BN (space group F-43m), vanadium incorporated on the boron sublattice, spin magnetic moments of 2 and 3 μB in charge states 0 and -1, respectively; HSE06; (0/-1) thermodynamic transition level above the valence band edge: 5.45 eV; (0/-1) thermodynamic transition level below the conduction band edge: 0.34 eV
HfO2 (space group Pca21), N on O's site next to Sc on Hf's site, charge +1, at a 3-fold site of O, C1 symmetry, local vibrational mode: the only one, mainly a stretch of O-N; PBEsol at r²SCAN's lattice (remark: its lab check passed, but had no case like this); harmonic vibrational wavenumber: 970 cm⁻¹